{"compound": "rhombohedral InGaZnO4", "space_group": "R3m", "system": "neutral Ga-on-In antisite, 28-atom cell, from the pure elements", "method": "DFT (PBE)", "remark": "doubtful: it includes the strain energy of another functional's geometry", "ΔE_f [eV]": -0.64}